First-principles data

Q: What does transition-state theory on CCSD(T)//PBE0-D3(BJ) give for the gas-phase reaction AlMe2(tBu) → AlHMe2 + Me2C=CH2 (remark: not checked against measurements)?
A: The decadic logarithm of k∞ in s⁻¹ at a temperature of 200 °C is -2.4, the decadic logarithm of k∞ in s⁻¹ at a temperature of 300 °C is 0.2 and the decadic logarithm of k∞ in s⁻¹ at a temperature of 400 °C is 2.1.

Task: estimate the transition-state theory on PBE0-D3(BJ) result for the gas-phase reaction TaF4(NMe2) → TaHF4 + MeN=CH2 (remark: not checked against measurements; the saddle lies below the separated products).
Answer: decadic logarithm of k∞ in s⁻¹ at a temperature of 400 °C -1.7